Simulation summary

isolated neutral Ar–Cr diatomic system, lowest-lying state found, classical elastic scattering, repulsive part of the interaction, vs. relative kinetic energy; scalar-relativistic MP2 (remark: not checked against measurements; less sure, as one determinant describes the pair poorly); momentum-transport cross section for collisions at 100 eV 3.27 Å²; momentum-transport cross section for collisions at 300 eV 1.87 Å²; momentum-transport cross section for collisions at 1000 eV 0.942 Å²; momentum-transport cross section for collisions at 3000 eV 0.435 Å²
an isolated pair of neutral Rb atoms, lowest electronic state found, classical scattering by the repulsive part of the potential, by centre-of-mass energy; scalar-relativistic ωB97M-V (remark: not checked against measurements); momentum-transport cross section for collisions at 100 eV 5.41 Å²; momentum-transport cross section for collisions at 300 eV 3.10 Å²; momentum-transport cross section for collisions at 1000 eV 1.55 Å²; momentum-transport cross section for collisions at 3000 eV 0.814 Å²
isolated neutral N–Bi diatomic system, lowest-lying state found, classical elastic scattering, repulsive part of the interaction, vs. relative kinetic energy; scalar-relativistic MP2 (remark: not checked against measurements); momentum-transport cross section for collisions at 100 eV 3.32 Å²; momentum-transport cross section for collisions at 300 eV 1.97 Å²; momentum-transport cross section for collisions at 1000 eV 0.982 Å²; momentum-transport cross section for collisions at 3000 eV 0.461 Å²
an isolated pair of neutral Be and Au atoms, lowest electronic state found, classical scattering by the repulsive part of the potential, by centre-of-mass energy; scalar-relativistic CCSD(T) (remark: not checked against measurements); momentum-transport cross section for collisions at 100 eV 2.53 Å²; momentum-transport cross section for collisions at 300 eV 1.43 Å²; momentum-transport cross section for collisions at 1000 eV 0.659 Å²; momentum-transport cross section for collisions at 3000 eV 0.291 Å²